{"formula": "Ge(111) whose top-layer Ge atoms each carry one H", "case": "etch step (*Ge)SiBr3 + H(g) → *Ge• + SiHBr3(g) (H• breaking the last Si-Ge back bond, from the Si side), 1.25 nm² surface cell", "xc": "r²SCAN+rVV10", "ZPE correction to the reaction energy (separated reactants → separated products) [eV]": 0.21}